HSE06 on r2SCAN geometries predicts that an O atom (bonded to 2 In, 1 Ga and 1 Zn; 3.80 Å from the defect) at interstitial H (charge -1; as H on metal; nearest metals Zn at 1.7 Å, Zn at 1.8 Å, In at 2.2 Å, Zn at 2.5 Å and In at 3.2 Å) in InGaZnO$_{4}$ (amorphous) (remark: such values missed their lab check; a learned potential made the glass; usually not the lowest form at this charge) has a ¹⁷O C_Q of -1.52 MHz.
DFT-r2SCAN predicts that an O atom (bonded to 2 In and 1 Ga at 1.83 to 2.15 Å) in In-Ga-Zn oxide (amorphous, 2:1:1 metal atomic ratio) (defect-free, quenched sample 6) (remark: such values missed their lab check; a learned potential made the glass) has a ¹⁷O C_Q of 4.00 MHz and a quadrupolar asymmetry parameter η$_{Q}$ of 0.45.